{"formula": "Li₂CuO₂ (lithium copper oxide)", "sg": "C2/m, #12", "xc": "HSE06", "calculated lowest direct bandgap [eV]": 3.84}
{"formula": "C₂H₇ClN₄O₄S", "sg": "P1̄, #2", "xc": "r2SCAN+rVV10", "elastic constant C24 [GPa]": -6.5, "elastic constant C25 [GPa]": -7.1, "elastic constant C26 [GPa]": -2.0, "elastic constant C34 [GPa]": -0.4, "elastic constant C35 [GPa]": -2.7, "elastic constant C36 [GPa]": -0.5}
{"formula": "Sr₂AgF₈ (strontium silver fluoride)", "sg": "Immm, #71", "xc": "r2SCAN", "nearest-neighbour Ag–F distance [angstrom]": 1.94, "distance between nearest fluorine atoms [angstrom]": 1.99, "nearest-neighbour Sr–F distance [angstrom]": 2.53}
{"formula": "Ba₂C (barium carbide)", "sg": "P4/mmm, #123", "xc": "r2SCAN", "cell volume per atom [Å^3/atom]": 43.9}